First-principles data

formula & case & method & remark & segregation energy from substitutional solution in bulk rhodium (negative when the solute is bound) [eV] \\
\hline
tungsten at the Σ7 (321)[$\bar{1}$11] symmetric tilt grain boundary in fcc rhodium & solute on the Rh site 2.4 Å away from the interface plane, boundary area of 0.81 nm² per solute atom & DFT (r2SCAN) & this method missed its lab check & 0.24 \\